First-principles data

| crystal | symmetry | system | method | remark | LTC at 300 K with a 20 nm boundary MFP [W/m-K] | LTC at 300 K with a 100 nm boundary MFP [W/m-K] | LTC at 300 K with a 1000 nm boundary MFP [W/m-K] |
|---|---|---|---|---|---|---|---|
| zinc blende AlAs | F-43m | Ti substituting for Al, charge +1, no free-carrier scattering, 1e20 defects/cm³ | PBEsol (partly with r2SCAN force constants) + T-matrix and Boltzmann transport | the same calculation in r2SCAN missed its lab check on dopants that give free carriers; the defect's scattering is probably a little low | 6.19 | 12.6 | 22.6 |